Simulation summary

Crystal  Space group  Method  Energy of formation [eV/atom]
trigonal Ba3CaTa2O9  P-3m1  r2SCAN  -3.35
monoclinic Ba2Cr5O10  C2/m  r2SCAN  -2.58
tetragonal CrMnAs  P4/nmm  r2SCAN  -0.30
trigonal Na3Al7P8  P3m1  r2SCAN+rVV10  -0.63
orthorhombic Co3NiBeB3  Pmn21  PBEsol  -0.42
monoclinic Tb2TmNbO7  Cm  PBE  -3.34
Sc3SiN  Pm-3m  PBE  -1.12
cubic GdAgPb6  Fm-3m  r2SCAN  -0.11
tetragonal NaBrF4  I4/mcm  PBE  -1.59
monoclinic PI4Cl3  Cm  r2SCAN+D4  -0.39
tetragonal Eu4Bi2O  I4/mmm  r2SCAN+rVV10  -1.72
tetragonal BaVHO2  P4/mmm  r2SCAN+U+rVV10  -2.21
rhombohedral LiHfZr3Cl4  R-3m  r2SCAN+D4  -1.36
tetragonal ThPdAsN  P4/nmm  r2SCAN  -1.31
monoclinic AlCrF5  C2/c  r2SCAN+rVV10  -3.38
rhombohedral ordered Cs0.5Rb0.5Br  R-3m  r2SCAN+rVV10  -2.00